Simulation summary

According to PW91, YHfCoNi (Pmc21, orthorhombic) has a density of states within about 0.2 eV of the Fermi level of 0.768 states/eV per atom.

At the GGA-PBE level, Co2Ag3 (R-3m, rhombohedral) shows a formation energy of 0.4 eV/atom.

At the LAK level, SnSi2 (Imm2, orthorhombic) shows a computed smallest direct gap of 1.177 eV.

According to LDA, ZrCoSb (F-43m, cubic) (on the lattice of ZrCoBi) has a computed smallest direct gap of 1.751 eV.

At the HSE06@PBE level, Sr2ZrPbO6 (Fm-3m, cubic) shows a computed band gap of 4.5 eV.

According to LDA, rocksalt tantalum monocarbide has a density of states at the Fermi level of 0.324 states/eV per atom and a mean Fermi velocity of 9.532 10⁵ m/s.

At the SevenNet-l3i5 (machine-learned potential) level, Ba2SnTiO6 (P4mm, tetragonal) shows a volume of 14 Å³/atom.

According to GGA-PBEsol, Au2AgSn (P-6m2, hexagonal) (+0.8% biaxial strain in the (0001) plane) has a density of states within about 0.2 eV of the Fermi level of 0.505 states/eV per atom, a mean Fermi velocity of 7.646 10⁵ m/s, an energy relative to the unstrained cell of 0.722 meV/atom and a mean in-plane stress, positive in tension of 0.703 GPa.